Calculated properties

| Crystal | Space group | Case | Functional | Remark | ⟨d_NN⟩ (dopant site, 5-fold coordination) [angstrom] |
|---|---|---|---|---|---|
| ordered W₀.₅Mo₀.₅O₃ | P4mm | vanadium substituting for W, site fraction 1/4 | DFT (r2SCAN) | doubtful: the cell's symmetry or starting geometry may have kept it from a lower structure | 1.821 |